Computed values

crystal & symmetry & theory & states at the Fermi level [per eV per atom] \\
\hline
Ta$_{6}$RhIr$_{5}$ & Immm & r2SCAN meta-GGA & 0.69 \\